{"formula": "Er₂Mg₂Ru", "sg": "I4/mmm", "xc": "r2SCAN meta-GGA", "Er 5d contribution to N(EF) in states per eV per Er atom": 0.46, "Ru 4d contribution to N(EF) in states per eV per Ru atom": 0.37}